DFT results

We ran r2SCAN meta-GGA on the point defect Ir(Ti) in rutile titanium(IV) oxide (charge state -1) (remark: such values missed their lab check, which had only other elements) and found that its Ti 2p binding-energy shift from the defect-free crystal in the initial-state approximation (average of 2 atoms 2.9 Å from the defect center) is -0.17 eV.